1. trigonal NTa2 [P-31m], W_i migration: DFT (r2SCAN) Bader charge of W (in the lowest state) -1.05 e
2. single interstitial W atom in a-HfO2, charge state +4, ground-state site in each structural model, averaged over models: DFT (r2SCAN) (remark: a learned potential made the glass) Bader charge of W 2.40 e, net spin moment 1 μB
3. orthorhombic Ni2Si [Pnma], W substitutional on Si: DFT (r2SCAN) Bader charge of W 0.82 e, magnetic moment of W 0 μB, relaxation volume 6.3 Å³, shortest W-Ni distance 2.40 Å, shortest W-Si distance 2.95 Å
4. OH-terminated m-HfO2(-111) (terminal OH: 2.3 nm⁻², bridging OH: 2.3 nm⁻²), W atom (bonded to 6 Cl, and to O of the surface) of intact adsorbed WCl6, adsorbed at a surface density of 0.76 × 10¹⁴ per cm²: r2SCAN on r2SCAN+rVV10 geometries (remark: at best metastable, as a reacted form is lower; a bond of the surface opens) Bader charge of W (ground state) 2.52 e
5. single interstitial W atom in a-HfAl2O5, charge state +1, ground-state site in each structural model, averaged over models: DFT (r2SCAN) (remark: a learned potential made the glass) Bader charge of W 1.21 e, net spin moment 1 μB
6. single interstitial W atom in a-SiO2, net charge +1, mean of the cells: DFT (r2SCAN) (remark: a learned potential made the glass; an electronic state is unsure) Bader charge of W (at the transition state of migration) 1.02 e, net spin moment (at the transition state of migration) 4 μB, distance from W to its nearest atom (at the transition state of migration) 2.10 Å, strain energy of the glass (at the transition state of migration) 2.74 eV
7. clean Co(0001), W atom (in C4O4W; bonded to 4 C, and to 3 Co of the surface) of the adsorbed product of the step W(CO)5* → W(CO)4* + CO* (earlier: W(CO)6 dissociates at its bond to CO), adsorbed at a surface density of 1.19 × 10¹⁴ per cm²: r2SCAN on r2SCAN+rVV10 geometries (remark: the product may have lower forms) Bader charge of W (ground state) 1.28 e, Bader charge of W (with the core hole, counting its charge) 0.86 e, adsorbate's gain of Bader electrons with the core hole (which overstates the charge transfer) 1.11
8. PtAl2 [Fm-3m], W migration by the vacancy mechanism, on Al's site, paired with a vacancy of Al: DFT (r2SCAN) Bader charge of W (in the lowest state) 0.92 e, magnetic moment of W (in the lowest state) 0 μB, relaxation volume (in the lowest state) -4.2 Å³, shortest W-Pt distance (in the lowest state) 2.52 Å, shortest W-Al distance (in the lowest state) 2.94 Å